First-principles data

crystal & space group & system & theory & mean atomic volume [Å³ per atom] \\
\hline
rhombohedral BaSrSn$_{2}$H$_{12}$ & R$\bar{3}$m & - & DFT-PBEsol & 12 \\
tetragonal Ti$_{5}$WMn$_{4}$ & P4/mmm & at a pressure of 8 GPa & DFT-PBEsol & 13 \\